Simulation summary

Formula; Symmetry; Case; Theory; Result
tetragonal Mg₄PdSn; I422, no. 97; on the lattice of Mg4PdAl; PBEsol; electronic density of states near the Fermi level (within about 0.2 eV) 0.402 states/eV per atom
trigonal AsP; P-3m1, no. 164; at 6 GPa; rVV10; "electronic density of states near the Fermi level (within about 0.2 eV) 0.165 states/eV per atom; average Fermi velocity 8.223 10⁵ m/s"
monoclinic Sn₃STe₂; Cm, no. 8; -; BEEF-vdW; hole effective mass (harmonic mean over directions) 0.144 mₑ
orthorhombic ScZr₂PdCu₂Al₃; Amm2, no. 38; -; HSEsol; mean atomic volume 16.6 Å^3/atom